Simulation summary

DFT-r2SCAN predicts that TiTaNbO6 in #12 (remark: doubtful: it includes the strain energy of another functional's geometry) has a formation enthalpy of -2.99 eV atom⁻¹.

rVV10 predicts that Ti2PtPdSi4 in #6 has a formation enthalpy of -0.38 eV atom⁻¹.

MACE-MPA-0 (machine-learned potential) gives Hf2CAl in #44 a formation enthalpy of -0.22 eV atom⁻¹.

MACE-MPA-0 (machine-learned potential) gives Nb6SiAs in #200 a formation enthalpy of -0.38 eV atom⁻¹.

vdW-DF-cx predicts that TaTiN2 in Amm2 (remark: doubtful: it includes the strain energy of another functional's geometry) has a formation enthalpy of -1.71 eV atom⁻¹.

MACE-MPA-0 (machine-learned potential) predicts that Mg2AsBr in #160 has a formation enthalpy of -0.79 eV atom⁻¹.

MACE-MPA-0 (machine-learned potential) gives SnMoS4 in Imma a formation enthalpy of -0.43 eV atom⁻¹.

PBE+D4 gives InGaAsSb in #25 a formation enthalpy of -0.12 eV atom⁻¹.